First-principles data

Formula	Method	Remark	Result
Cd0.125Zn0.875O/ZnO on Cd0.125Zn0.875O(0001)	HSE06+SOC	-	barrier height for electrons going from Cd0.125Zn0.875O to ZnO 0.261 eV; calculated bandgap of Cd0.125Zn0.875O 2.140 eV; calculated bandgap of ZnO 2.479 eV
CdTe/CdMgTe (Cd fraction 0.8125) (substrate: CdTe(001))	HSE06+SOC	-	barrier height for electrons going from CdTe to Cd0.8125Mg0.1875Te 0.170 eV; barrier height for holes going from CdTe to Cd0.8125Mg0.1875Te 0.119 eV; calculated bandgap of CdTe 1.266 eV; calculated bandgap of Cd0.8125Mg0.1875Te 1.555 eV
In0.875Ga0.125As/InAs0.6875P0.3125 on InAs(001)	HSE06+SOC	-	barrier height for electrons going from In0.875Ga0.125As to InAs0.6875P0.3125 0.147 eV; barrier height for holes going from In0.875Ga0.125As to InAs0.6875P0.3125 0.108 eV; calculated bandgap of In0.875Ga0.125As 0.256 eV; calculated bandgap of InAs0.6875P0.3125 0.511 eV
Ba0.5Sr0.5Zr0.25Hf0.75O3/SrHfO3 (substrate: Ba0.5Sr0.5Zr0.25Hf0.75O3(001))	a dielectric-dependent hybrid+SOC	this method failed a lab check: barrier for electrons	barrier height for electrons going from Ba0.5Sr0.5Zr0.25Hf0.75O3 to SrHfO3 0.453 eV